With r2SCAN+rVV10, we obtain for tetraisopropoxohafnium adsorbed on a full inhibitor layer of acetic acid (bound by AcOH + OH* → C2H3O2* + H2O; 6.7 per nm²), less one molecule per cell, on a-HfO2 slab with 6.7 surface OH per nm² (supercell area of 1.19 nm²) (remark: not checked against measurements; a better pose may have been missed; crowded by its periodic images; one patch of a glass that a learned potential made) an energy of molecular adsorption, with negative values meaning bound of -0.87 eV.

With r2SCAN+rVV10, we obtain for the reaction MoO2(acac)2 → C10H13MoO6* + H* (by C-H scission, on the surface's metal atoms; MoO2(acac)2 = bis(acetylacetonato)dioxomolybdenum) on clean TiN(100) (supercell area of 1.78 nm²) (remark: crowded by its periodic images) a dTS(C–H) of the bond cleaved in the reaction of 1.64 Å, a lower limit on the imaginary-mode wavenumber at the TS of 1113 cm⁻¹ and a zero-point energy correction to the transition-state energy relative to the separated reactants of -0.17 eV.

With rev-vdW-DF2//r2SCAN+rVV10, we obtain for the reaction [C3H5O]* + Ru(tmm)(CO)3 → [C3H5O]Ru(tmm)(CO)2* + CO (Ru(tmm)(CO)3 = tricarbonyl(trimethylenemethane)ruthenium) at a full inhibitor layer of acetone (bound by acetone → C3H5O* + ½ H2; 4.4 per nm²), less one molecule per cell, on Ru (0001), bare (supercell area of 1.57 nm²) (remark: not checked against measurements; a product has no bond to the surface, and might desorb) a reaction energy to the adsorbed products, relative to the separated reactants of -0.12 eV and an overall energy change of reaction from isolated reactants to isolated products of 1.38 eV.

Calculations on the reaction O-[C10H23Si]* + Ru(EtCp)2 → O-Ru(EtCp)* + [C10H23Si]EtCp (Ru(EtCp)2 = bis(ethylcyclopentadienyl)ruthenium) at a full inhibitor layer of (dimethylamino)dimethyl(octyl)silane (bound by SiMe2(nOct)(NMe2) + H* → SiC10H23* + C2H7N; 2.8 per nm²), less one molecule per cell, on a-SiO2 slab with 4.1 surface OH per nm² (1.45 nm² slab cell, gas phase at 10 Pa) with transition-state theory on rev-vdW-DF2//r2SCAN+rVV10 (remark: not checked against measurements; from a constrained structure, not a true saddle; one patch of a glass that a learned potential made; the reference layer relaxed to a lower form; the slab has a lower form; with estimated vibrations) yield a log10 of the forward rate constant from the adsorbed state (s⁻¹) at 250 °C of -42.6.

With transition-state theory on rev-vdW-DF2//r2SCAN+rVV10, we obtain for the reaction ZrCp(NMe2)3 → C11H22N3Zr* + H* (by C-H scission; ZrCp(NMe2)3 = (cyclopentadienyl)tris(dimethylamido)zirconium) at a full inhibitor layer of butanethiol (bound by BuSH → C4H9S* + ½ H2; 6.1 per nm²), less one molecule per cell, on W (110), bare (1.48 nm² slab cell, gas phase at 10 Pa) (remark: not checked against measurements; from a constrained structure, not a true saddle; the reference layer relaxed to a lower form; with estimated vibrations) an Arrhenius activation energy Ea with the adsorbed state as initial state, T = 250 °C of 5.08 eV, a log10 of the forward rate constant from the adsorbed state (s⁻¹) at 250 °C of -41.0 and a log10 of the reaction probability per impingement at T = 250 °C of -55.8.

Calculations on the reaction [C4H9S]* + TiI4 → I* + [C4H9S]TiI3 at a full inhibitor layer of butanethiol (bound by BuSH → C4H9S* + ½ H2; 6.1 per nm²) on Cu (111), bare (supercell area of 1.48 nm²) with rev-vdW-DF2//r2SCAN+rVV10 (remark: not checked against measurements; the separated products may be too high) yield an overall energy change of reaction from isolated reactants to isolated products of 0.23 eV.

Calculations on H2 adsorbed on a full inhibitor layer of 2,2,6,6-tetramethyl-3,5-heptanedione (enol) (bound by Hthd + OH* → C11H19O2* + H2O; 1.8 per nm²) on a-Al2O3 slab with 7.2 surface OH per nm² (supercell area of 1.11 nm²) with r2SCAN+rVV10 (remark: one patch of a glass that a learned potential made; the slab has a lower form) yield a d_min(H_molecule–Al_surface) of 3.16 Å and a Bader charge of the adsorbate of 0.00 e.